DFT results

When a surface Ti atom (bonded to 4 Si, and to 2 O and Ru of the adsorbate; level with the adsorbate-free surface's top heavy atom) beside reacted RuO4 (split into O3Ru (on Si and Ti) and O (on Si and Ti)) on clean C54-TiSi₂(001) (coverage 0.64 per nm²) is calculated with r2SCAN ΔSCF on r2SCAN+rVV10 geometries (remark: its lab check passed, but had no case like this; the thin slab distorts; the surface is metastable, as it has a lower form; its calibration, in a metal, may not carry over; other products may be lower), the binding energy of the Ti 2p3/2 photoemission line (zero at the Fermi level, calibrated using one measured line) is 454.30 eV.
We ran r2SCAN ΔSCF on r2SCAN+rVV10 geometries on a surface Ti atom (bonded to 5 N, and to Cl of the adsorbate; 0.1 Å below the adsorbate-free surface's top heavy atom; one of 3 alike) beside reacted Si(nPr)Cl3 (split into C3H7Cl2Si (on Ti) and Cl (on Ti)) on bare TiN(100) (coverage 0.86 per nm²) (remark: its lab check passed, but had no case like this; its calibration, in a metal, may not carry over; other products may be lower) and found that its binding energy of the Ti 2p3/2 photoemission line (zero at the Fermi level, calibrated using one measured line) is 454.96 eV.
We ran r2SCAN ΔSCF on a Ti atom (bonded to 5 N at 2.00 to 2.15 Å and 1 C at 2.15 Å; bonded to the added C; in the electrode's outer plane) at C on O's site (in the electrode's outer plane) in a stack of TiN(001)/a-HfO₂/TiN(001) MIM structure with 5.2 added oxygen atoms per nm² (remark: atoms' shifts narrowly missed their lab check; one small model of the interface; the stack has a lower, rebuilt form; includes a wider rearrangement of the stack; atoms move off their sites) and found that its titanium 2p3/2 photoelectron binding energy E_b below the Fermi level, calibrated to one experimental reference line is 455.49 eV and its shift in the titanium 2p binding energy from its average in the interior of the electrode in the structure without the defect is 0.43 eV.
We ran PBEsol ΔSCF on r2SCAN geometries on a Ti atom (bonded to 6 O at 1.89 to 2.21 Å and 1 N at 2.16 Å; bonded to the added O; 2.0 Å into the amorphous Al2O3 from the electrode's outer plane) at interstitial O (2.1 Å into the amorphous Al2O3 from the electrode's outer plane) in a stack of amorphous Al2O3 between TiN(001) electrodes with 5.2 more O per nm² (remark: atoms' shifts narrowly missed their lab check; one small model of the interface; the stack has a lower, rebuilt form; includes a wider rearrangement of the stack; atoms move off their sites; a final state screened by an electron from the metal, up to 1 eV under the poorly screened one) and found that its titanium 2p3/2 photoelectron binding energy E_b below the Fermi level, calibrated to one experimental reference line is 456.89 eV, its shift in the titanium 2p binding energy from its average in the interior of the electrode in the structure without the defect is 1.41 eV, its Ti 2p binding energy shift due to initial-state effects, relative to the line averaged over the electrode interior before the defect is introduced is 1.45 eV and its total minus initial-state Ti 2p core-level shift, both measured from the mean line inside the electrode in the defect-free model is -0.04 eV.
When a surface Ti atom (bonded to 6 O; 1.4 Å below the surface's top heavy atom; one of 6 alike) of clean anatase TiO₂(101) surface is calculated with HSE06 ΔSCF on r2SCAN+rVV10 geometries (remark: its calibration, in a metal, may not carry over; less sure for a transition metal in a compound), the Ti 2p3/2 core-electron binding energy (CEBE) relative to vacuum after calibration to a single measured line is 463.70 eV.
We ran LAK ΔSCF on r2SCAN geometries on a Ti atom (bonded to 3 N at 2.08 to 2.09 Å and 2 O at 2.17 to 2.29 Å; 3.5 Å from the defect's centre; in the electrode's outer plane that the polarization points towards) at F on O's site (2.0 Å into the orthorhombic Hf0.5Zr0.5O2 from the electrode's outer plane that the polarization points towards) in a stack of orthorhombic Hf0.5Zr0.5O2 between TiN(111) electrodes with 5.6 more O per nm² (remark: atoms' shifts narrowly missed their lab check; one small model of the interface; the oxide has a head-to-head domain wall) and found that its titanium 2p3/2 photoelectron binding energy E_b below the Fermi level, calibrated to one experimental reference line is 454.55 eV and its shift in the titanium 2p binding energy from its average in the interior of the electrode in the structure without the defect is -0.47 eV.
When a Ti atom (bonded to 4 F, and to Rh of the surface) of intact adsorbed TiF4 on bare Rh(111) (coverage 1.01 per nm²) is calculated with PBEsol ΔSCF on r2SCAN+rVV10 geometries (remark: its lab check passed, but had no case like this; its calibration, in a metal, may not carry over; less sure for a transition metal in a compound), the binding energy of the Ti 2p3/2 photoemission line (zero at the Fermi level, calibrated using one measured line) is 455.86 eV.
We ran RPBE ΔSCF on r2SCAN+rVV10 geometries on a Ti atom (bonded to 4 Br, and to 4 Ru of the surface) of intact adsorbed TiBr4 on clean Ru(0001) (coverage 0.99 per nm²) (remark: its lab check passed, but had no case like this; partly dissociated, with a bond stretched by over 18%; its calibration, in a metal, may not carry over; less sure for a transition metal in a compound) and found that its binding energy of the Ti 2p3/2 photoemission line (zero at the Fermi level, calibrated using one measured line) is 454.39 eV.